First-principles data

Task: estimate the PBEsol+D3(BJ) result for InGaN2 [P-4m2] (at 20 GPa).
Answer: mean atomic volume 12.1 Å³ per atom

Q: What does PET-MAD-S 1.6 (machine-learned potential) give for Au4Ca4BiSb3 [P-43m]?
A: The mean atomic volume is 26.3 Å³ per atom.

Task: estimate the MACE-MPA-0 (machine-learned potential) result for monoclinic Co₂FeHf₃Pt₆ [C2/m, no. 12].
Answer: mean atomic volume 15.3 Å³ per atom

Q: What does DFT-r2SCAN give for orthorhombic CoCuPd [Imm2, no. 44]?
A: The mean atomic volume is 12.8 Å³ per atom.

Task: estimate the HSE06+D3 result for Cu2TeBr6 [R-3].
Answer: mean atomic volume 30.1 Å³ per atom

Q: What does MACE-MPA-0 (machine-learned potential) give for tetragonal SnSr₄Te₅ [I4/mmm, no. 139] (+0.75% uniaxial strain along [001])?
A: The mean atomic volume is 37.2 Å³ per atom.

Q: What does SCAN give for cubic AlCo₃ [Fm-3m, no. 225]?
A: The mean atomic volume is 11.3 Å³ per atom.

Q: What does DFT-PBEsol give for hexagonal CInTaTi [P-6m2, no. 187]?
A: The mean atomic volume is 14.9 Å³ per atom.